Calculated properties

the study of adsorption in HSE06 (starting from r2SCAN's structures) run on pyrochlore La2Hf2O7 (Fd-3m), (110) surface finished: E_ads of OH (HSE06) = -1.03 eV